1. bare Ru(0001), surface Ru atom (bonded to H and 9 Ru, and to Si of the adsorbate; 0.1 Å above the adsorbate-free surface's top heavy atom; one of 3 alike) beside intact adsorbed SiH3, coverage 0.99 per nm²: RPBE ΔSCF on r2SCAN+rVV10 geometries (remark: its lab check passed, but had no case like this; at best metastable, as a reacted form is lower) Ru 3d5/2 binding energy (referenced to the Fermi level, calibrated to one measured line) 279.72 eV, ruthenium 3d5/2 core-electron binding energy shift (ΔCEBE) from the same level in the substrate -0.27 eV
2. the (22-43)[1-100] symmetric tilt grain boundary in hcp Os: PBEsol + Landauer transport (remark: the same calculation in r2SCAN missed its lab check) area-normalized resistance 0.821 fΩ m², average reflection probability R 52.3 %, Landauer conductance per unit area 0.6368 ×10¹⁵ S/m²
3. bond scission NH3(a) → NH2(a) + H(a) on Mo(110) with an ethylbenzene adlayer of 1.7 molecules/nm², 1.75 nm² cell, PhEt: ethylbenzene: r2SCAN+rVV10//rev-vdW-DF2 (remark: the same calculation in rev-vdW-DF2 missed its lab check on clean surfaces' barriers; the search may have missed a lower arrangement of the layer) Ea from the adsorbed reactant 0.70 eV, activation barrier for the back reaction starting from separately adsorbed products 1.77 eV
4. anatase TiO2 with 1 Mg_Ti + 1 Mg_i per 8 f.u., lowest arrangement found, stress-free, space group P1, the ideal anatase cell's axes a ≤ b: GGA-PBEsol (remark: not checked against measurements; includes local shifts around the defects) average a-axis polar displacement of titanium atoms 0.025 Å, mean polar off-centring of titanium along the b axis 0.014 Å, average polar displacement of Ti along c 0.011 Å
5. HfO2 (polar orthorhombic, No. 29) doped with In and Ta on 3.12% and 3.12% of the cation sites respectively, stress-free, one quasi-random Hf30InTaO64 cell, single domain, axis 1 the long one and 3 along the polarization as counted from fluorite: r²SCAN (remark: not checked against measurements) d33 -1.6 pm/V, d31 -4.3 pm/V, d32 -1.6 pm/V, d15 -3.4 pm/V, d24 6.5 pm/V, film piezoelectric modulus d33,f under substrate clamping, along c -3.20 pm/V
6. gas-phase reaction Ge(NMe2)3(OH) → Ge(NMe2)2(OH) + NMe2: a collision-limit estimate on r2SCAN-D4//PBE0-D3(BJ) (remark: not checked against measurements) maximum possible log10 k∞ at 200 °C, k∞ in s⁻¹ -8.5, maximum possible log10 k∞ at 300 °C, k∞ in s⁻¹ -3.5, maximum possible log10 k∞ at 400 °C, k∞ in s⁻¹ 0.0
7. clean Cu(111) surface, C atom (in C5MoO5; bonded to O and Mo; one of 3 alike) of the adsorbed product of the step Mo(CO)6 → Mo(CO)5* + CO*, coverage 1.14 per nm²: PBEsol ΔSCF on r2SCAN+rVV10 geometries (remark: not checked against measurements; the product may have lower forms) chemical shift ΔEb of the C 1s photoelectron line after adding the work function of the surface without adsorbates, taking C attached to O and Mo in gas-phase Mo hexacarbonyl as zero -2.40 eV
8. a free-standing (011) film of 8 cation layers cut from monoclinic (P21/c) HfO2, at +3% biaxial strain, bare: PBEsol on r2SCAN+rVV10 geometries (remark: not checked against measurements) surface energy σ (mean of both faces, relative to the equally strained crystal) 1.50 J/m^2, energy difference ΔE relative to the undeformed monoclinic (P21/c) bulk crystal 520.1 meV per cation, energy of the equally strained parent crystal relative to the unstrained bulk monoclinic (P21/c) phase 56.3 meV per cation, absolute difference in E_vac between the top and bottom surfaces 0.00 eV
9. 180° domain wall on the (100) plane in tetragonal BaTiO3, at -0.5% biaxial strain across the polar axis: r2SCAN+rVV10 (remark: this method missed its lab check) domain wall width 2ξ from a tanh fit 2.2 Å
10. the gas-phase dissociative electron attachment e⁻ + HfCl4(OH2) → HfCl4⁻ + H2O: ωB97M-V//ωB97X-D3(BJ) (remark: not checked against measurements) thermochemical threshold Eth(0 K) -0.53 eV
11. dissociative attachment of an electron to an isolated Mn(OAc) molecule yielding OAc⁻ and atomic Mn: CCSD(T)//ωB97X-D3(BJ) (remark: not checked against measurements) thermochemical threshold Eth(0 K) 0.58 eV
12. a-SiO2 with a surface OH coverage of 4.1 per nm², MoCl5 adsorbed on a full inhibitor layer of trimethoxy(phenyl)silane (bound by SiPh(OMe)3 + H* → SiC8H11O2* + CH4O; 2.1 per nm²), 1.45 nm² cell: transition-state theory on optB88-vdW//r2SCAN+rVV10 (remark: not checked against measurements; one patch of a glass that a learned potential made; the slab has a lower form; with estimated vibrations) Arrhenius Ea for molecular desorption at 400 °C 0.72 eV, log10 of the rate constant for non-dissociative desorption in s⁻¹ at 250 °C 9.6, log10 of the rate constant for non-dissociative desorption in s⁻¹ at 400 °C 11.2, log10 of the rate constant for non-dissociative desorption in s⁻¹ at 550 °C 12.1
13. amorphous Si3N4 with surface densities of 4.3 NH2 and 4.3 NH per nm², reaction N-H* + Zr(NMe2)4 → N-Zr(NMe2)3* + HNMe2 (Zr(NMe2)4 = tetrakis(dimethylamido)zirconium), 1.16 nm² cell, gas at 10 Pa: transition-state theory on rev-vdW-DF2//r2SCAN+rVV10 (remark: this method missed its lab check on sticking probabilities; crowded by its periodic images; includes a surface proton's move; its edge-sharing tetrahedra may be unusually reactive; one patch of a glass that a learned potential made; the slab has a lower form) decadic logarithm of the reverse reaction rate constant, k in s⁻¹, at 250 °C 12.8
14. non-crystalline In–Ga–Zn oxide with [In]:[Ga]:[Zn] = 1:1:4, O atom (bonded to 2 In and 1 Zn; 3.04 Å from the defect) at an O vacancy holding one H (charge -1; as H on metal; the missing O was bonded to 1 In and 2 Zn; nearest metals Zn at 1.9 Å, Zn at 1.9 Å, In at 2.5 Å, Zn at 3.0 Å and Ga at 3.1 Å): HSE06 on r2SCAN geometries (remark: such values missed their lab check; a learned potential made the glass; metals trap two of the electrons, and in HSE06 such forms are almost never as stable as charge +1; includes a lasting rearrangement of the glass) ¹⁷O quadrupole coupling constant (C_Q) 6.16 MHz
15. atomistic model 2 of SiO2 on the basal planes of 4H-SiC, C atom (bonded to 1 C at 1.69 Å and 4 Si at 1.78 to 1.88 Å; 1.7 Å from the defect's centre; 1.7 Å into the 4H-SiC from the interface at the Si face (0001) of 4H-SiC) at a C dangling bond (backed by three Si, a C adatom over a second-layer C) (charge +1; at the interface at the Si face (0001) of 4H-SiC) in a stack: HSE (remark: one small model of the interface) ground-state intrinsic atomic orbital (IAO) charge on the carbon atom -0.97 e
16. regular Al-Sn bond near the interface of amorphous Al2O3 on SnO(001), 0.7 Å into the SnO from interface 1, total charge 0, reaction: Al-Sn + H2O → Al-OH + H-Sn: r2SCAN+rVV10 (remark: one path at one site in one model; an end point may not be fully relaxed; the reactants have a lower arrangement; not checked against measurements) relative energy of the initial state (zero: separated neutral site and H2O gas molecule) -0.56 eV
17. Zn(O2CH) + O2CH dissociation channel of the isolated Zn(O2CH)2 molecule: CCSD(T)//ωB97X-D3(BJ) (remark: not checked against measurements) bond strength (BDE, 0 K) 4.82 eV
18. silicon (100) surface in the 2×1 reconstruction with one fluorine atom at each end of every dimer, etch step F2(g) → F (on a further Si and a further Si) + F (on the site's own Si), with the surface's Si-Si parted (the first reaction of F2 near the Si-Si back bond of (*Ge)(*Si)SiF2; once the site has reacted with 1 F2; Ge in place of one of the site's Si neighbours), 1.18 nm² cell: r2SCAN+rVV10 (remark: its k-points omit Γ, so the gap may be too wide) vacuum-aligned HOMO level of the starting slab -6.73 eV, slab LUMO energy vs. vacuum before the reaction step -5.28 eV
19. wurtzite-structure Al0.83Sc0.17N with 2.08% of its cation sites occupied by Gd, stress-free, one quasi-random Al39Sc8GdN48 cell: GGA-PBEsol (remark: not checked against measurements) a-axis lattice parameter 3.199 Å, c-axis length 5.025 Å
20. bare NiAl(110), surface Al atom (bonded to 6 Ni and 2 Al, and to F of the adsorbate; 0.2 Å above the adsorbate-free surface's top heavy atom; one of 2 alike) beside intact adsorbed TiF4, coverage 1.08 per nm²: RPBE ΔSCF on r2SCAN+rVV10 geometries (remark: its lab check passed, but had no case like this) aluminum 2p3/2 core-electron binding energy shift (ΔCEBE) from the same level in the substrate 0.55 eV
21. reaction Ir(MeCp)(cod)* → Ir(cod)* + (MeCp)* on Ir(211), cod: 1,5-cyclooctadiene: rev-vdW-DF2 (remark: this method puts whole depositions too far uphill) reaction energy at infinite separation of the adsorbed species -1.59 eV
22. amorphous In-Ga-Zn oxide (In:Ga:Zn = 3:1:2), O atom (bonded to 3 In and 1 Zn at 2.09 to 2.29 Å), defect-free, quenched sample 2: r²SCAN (remark: such values missed their lab check; a learned potential made the glass) ¹⁷O quadrupole coupling constant (C_Q) 4.10 MHz, asymmetry ηQ of the quadrupole coupling tensor 0.33
23. short-circuited thin-film capacitor of (001)-oriented P4mm BaTiO3 contacted by the SrO planes of two SrRuO3(001) electrodes, 17 cation planes thick, ending in TiO2, cubic perovskite SrRuO3 strained to fit the film, abrupt single-domain model, with Hf in place of all the outermost cations at its top interface, polarized toward the top interface: PBEsol on r2SCAN+rVV10 geometries (remark: not checked against measurements; a band edge may be pinned at the Fermi level) electron barrier shift ΔΦe at the upper interface (nonstoichiometric minus stoichiometric) -0.04 eV
24. a-Al2O3 with a surface OH coverage of 7.2 per nm², MoCl5 adsorbed on a full inhibitor layer of dichlorodimethylsilane (bound by SiMe2Cl2 + H* → SiC2H6Cl* + HCl; 3.6 per nm²), less one molecule per cell,, 1.11 nm² cell: optB88-vdW//r2SCAN+rVV10 (remark: not checked against measurements; one patch of a glass that a learned potential made; the slab has a lower form) molecular E_ads, negative for exothermic adsorption -0.87 eV